crystal	case	functional	remark	result
clean AlAs(001)-c(4×4)β	reaction GaCl3(g) → GaCl2* + Cl* (dissociative adsorption) at the two atoms of one dimer (bare As and bare As), the dimer is the middle one of its block, 1.28 nm² cell	rev-vdW-DF2//r2SCAN+rVV10	not checked against measurements	reactant adsorption energy (negative if bound) -0.85 eV; E_rxn of the product vs. separated reactants -0.63 eV
α-cristobalite SiO2(101) with 4.9 single silanols per nm²	reaction O-H* + SiH2Me2 → O-SiHMe2* + H2 (first ligand exchange), 1.63 nm² cell	HSE06-D3(BJ)//r2SCAN+rVV10	not checked against measurements	reactant adsorption energy (negative if bound) -0.46 eV; reaction energy after byproduct desorption, relative to the separated reactants -1.20 eV; net energy change for adsorption plus surface reaction, starting from separated reactants and excluding product desorption -1.27 eV; ΔE for desorption of the volatile product 0.07 eV
β-Si₃N₄(0001) (Cl: 6.0 nm⁻², NH: 6.0 nm⁻²)	etch step (*N)2SiCl2 + HCl(g) → (*N)SiCl3 + *NH (HCl breaking the Si-N back bond; once the site has reacted with 1 HCl; the site also has a dative bond to *NH2), simulation box with 1.50 nm² in-plane area	rev-vdW-DF2//r2SCAN+rVV10	not checked against measurements	reactant adsorption energy (negative if bound) -0.10 eV
diamond(111), with one H on each top C atom	etch step (*C)3CH + NF2(g) → (*C)3C• + NHF2(g) (NF2• taking H), 0.88 nm² cell	rev-vdW-DF2//r2SCAN+rVV10	not checked against measurements; a state is metallic, and so sensitive to the k-mesh	reactant adsorption energy (negative if bound) -0.16 eV
hydroxylated wurtzite ZnO(0001) with 5.6 bridging OH/nm²	reaction O-H* + In(acac)3 → O-In(acac)2* + Hacac (first ligand exchange), slab model with a 1.08 nm² lateral cell	HSE06-D3(BJ)//r2SCAN+rVV10	not checked against measurements; a bond of the adsorbed molecule has already changed; the polar slab has an unscreened field	adsorption energy before reaction (negative if bound) -2.96 eV
Ge(100)-(2×1) bearing one H and one SH per dimer, with the SH groups lined up along one side of the row	etch step (*Ge)2(*GeH)Ge(SH) + H2O(g) → (*Ge)2Ge(OH)(SH) + *GeH2 (H2O breaking the Ge-Ge dimer bond), site Ge with starting Ge–S and Ge–Ge distances of 2.26 and 2.45, 2.46, 2.50 Å, cell 1.28 nm²	RPBE//r2SCAN+rVV10	not checked against measurements	adsorption energy before reaction (negative if bound) -0.07 eV; reaction energy with the separated reactants as the zero of energy 0.67 eV
amorphous AlOF	ligand transfer F* + B(CH3)3 → CH3* + BF(CH3)2, which hands CH3 to a top Al atom (originally bonded to 4 F and 2 O), 1.39 nm² cell	HSE06-D3(BJ)//r2SCAN+rVV10	not checked against measurements; one site of one small amorphous model; the starting site has a lower form	adsorption energy before reaction (negative if bound) -0.45 eV; reaction energy ΔE = E(separated products) − E(separated reactants) 0.58 eV; energy change from the separated reactants to the products as adsorbed, desorption not included 0.94 eV
adsorbate-free AlN(11-20)	reaction Mg(C5H5)2(g) → MgC5H5* + C5H5* (dissociative adsorption; MgC5H5 goes to the N atom and C5H5 to the Al atom) at two top atoms that face each other across a trough (bare Al and bare N), slab model with a 1.07 nm² lateral cell	HSE06-D3(BJ)//r2SCAN+rVV10	not checked against measurements; crowded by its periodic images	adsorption energy before reaction (negative if bound) -2.33 eV
bare GaAs(111)B surface in its (2×2) phase	reaction PH2C(CH3)3(g) → PHC(CH3)3* + H* (dissociative adsorption) at two atoms of one trimer (bare As and bare As), slab model with a 1.66 nm² lateral cell	ωB97M-V//r2SCAN+rVV10	not checked against measurements	adsorption energy before reaction (negative if bound) -0.52 eV; reaction energy with the separated reactants as the zero of energy, to the product -0.07 eV
rutile SnO₂(110), hydroxylated with 4.7 terminal OH/nm² and 4.7 bridging OH/nm²	reaction OH* + MeOH → OMe* + H2O (surface group's replacement), slab model with a 1.29 nm² lateral cell	HSE06-D3(BJ)//r2SCAN+rVV10	not checked against measurements; sensitive to the slab's thickness	adsorption energy before reaction (negative if bound) -0.68 eV; net reaction energy including product desorption, from separated reactants to separated products 0.00 eV
pristine α-Al₂O₃(0001)	ligand transfer O* + TiF4 → O-TiF3* + F*, which hands F to a top Al atom (originally bonded to 3 O), periodic surface cell, 1.37 nm² in area	ωB97M-V//r2SCAN+rVV10	not checked against measurements	adsorption energy before reaction (negative if bound) -4.33 eV; reaction energy with the separated reactants as the zero of energy -4.37 eV
Si(111)(2×2) surface reconstructed with adatoms and rest atoms, no adsorbates	etch step SF4(g) → F (on 1 Si) + SF3 (on 1 Si) (SF4 breaking its S-F bond), periodic surface cell, 1.54 nm² in area	HSE06-D3(BJ)//r2SCAN+rVV10	not checked against measurements	adsorption energy before reaction (negative if bound) -0.46 eV; reaction energy with the separated reactants as the zero of energy -3.92 eV